Formula  Symmetry  Functional  Result  experiment
Ca1 Cs2 O4 Sn1  Cmc21, orthorhombic  r2SCAN  computed least direct gap 3.15 eV  -
KAlF4  P-62m  HSE06  computed least direct gap 9.35 eV  -
Ca1 O3 Te1 Y2  P42/mnm, tetragonal  r2SCAN  computed least direct gap 2.64 eV  -
As1 B1 Ba2 H4  R3m, rhombohedral  HSE06  computed least direct gap 1.63 eV  -
Ag2TaNbO6  R3  HSE06  computed least direct gap 3.49 eV; computed band gap with spin-orbit coupling 3.35 eV  -
PbTeI6  P312  HSE06  computed least direct gap 1.91 eV  -
Cu1 Lu1 Pb1 Se3  Cmcm, orthorhombic  HSE06  computed least direct gap 2.15 eV; density 7.97 g/cm³; energy above competing phases 1 meV/atom  Cu1 Lu1 Pb1 Se3 (orthorhombic): density 8.09 g/cm³ (calculated from X-ray cell)
MgZnS2  I-42d  HSE06  computed least direct gap 3.94 eV  -
scheelite-type AgTcO4  I41/a, tetragonal  HSE06  computed least direct gap 2.92 eV  -
Cs4 Sn2 Te7  C2/c, monoclinic  HSE06  computed least direct gap 1.94 eV  -
Hg1 O3 Sb1  P-31m, trigonal  r2SCAN+rVV10  computed least direct gap 1.52 eV  -
fresnoite (Ba2TiSi2O8)  -  HSE06  computed least direct gap 5.93 eV  -
Li2 N4 W2 Zn1  P3m1, trigonal  HSE06  computed least direct gap 1.44 eV  -
Cs1 Na1 P2 Pd1  Cmcm, orthorhombic  HSE06  computed least direct gap 1.52 eV  -
Ac1 K1 O6 Zr2  Cm, monoclinic  HSE06  computed least direct gap 5.17 eV  -
Ge3 S2 Te1  Pnma, orthorhombic  HSE06  computed least direct gap 1.40 eV; computed band gap with spin-orbit coupling 1.37 eV  -